Calculated properties

Task: estimate the LDA (VWN) result for Ta2Al (Fmmm).
Answer: density of electronic states g(E) within roughly 0.2 eV on either side of the Fermi level 0.702 states/eV per atom and avg. Fermi velocity v_F 4.373 10⁵ m/s

Q: What does rVV10 give for Ga5PN2Sb2 (R3m)?
A: The density of electronic states g(E) within roughly 0.2 eV on either side of the Fermi level is 0.253 states/eV per atom.

Task: estimate the DFT (LDA) result for Au3Ag2In (P-6m2) (+0.75% shear strain between [11-20] and [0001]).
Answer: density of electronic states g(E) within roughly 0.2 eV on either side of the Fermi level 0.285 states/eV per atom

Q: What does MS-PBEl give for Au3Pd2In (P-6m2) (on the lattice of Au3Ag2In)?
A: The density of electronic states g(E) within roughly 0.2 eV on either side of the Fermi level is 0.453 states/eV per atom.